Simulation summary

With ωB97M-V/SMD//B3LYP-D4, we obtain for the Si(OSiH3)2(NH2)-NHSiH3 + H2PO4⁻ reaction in water (Si–N cleavage, silicon oxynitride cluster model) (3 additional explicit water molecules, 1 M etchant, associative mechanism) (remark: this method missed its lab check; no saddle was found, so a constrained structure stands in for it) an electronic energy of the first transition state relative to the separated reactants (Si-O forms) of -38.1 kJ/mol.

With ωB97M-V/SMD//B3LYP-D4, we obtain for ClO⁻-driven aqueous oxidation of Si-H in the Si(OSiH3)2(SiH3)-H model cluster of native silicon oxide (1 M etchant, +3 explicit H2O, multi-step oxidation) (remark: this method missed its lab check; no saddle was found, so a constrained structure stands in for it) an electronic energy of the first transition state relative to the separated reactants (Si-O forms) of -35.8 kJ/mol.

Calculations on the aqueous cleavage of the Ge-O bond of GeF3-OSi(OH)3 (a cluster model of a silicate of Ge) by OH⁻ (3 further explicit waters, etchant at 1 mol/L, associative path) with ωB97M-V/SMD//B3LYP-D4 (remark: this method missed its lab check; no saddle was found, so a constrained structure stands in for it) yield an electronic energy of the first transition state relative to the separated reactants (Ge-O forms) of -102.4 kJ/mol.

Calculations on the aqueous cleavage of the Ge-Ge bond of Ge(OH)-Ge at a corner of a ten-atom cage cut from germanium and capped with H, as on a (111) face (a cluster model of germanium) by F⁻ (microsolvated by 3 additional H2O, c(etchant) = 1 mol/L, direct path without an adduct) with ωB97M-V/SMD//B3LYP-D4 (remark: this method missed its lab check; no saddle was found, so a constrained structure stands in for it) yield an electronic energy of the first transition state relative to the separated reactants (Ge-F forms and Ge-Ge breaks) of 42.4 kJ/mol.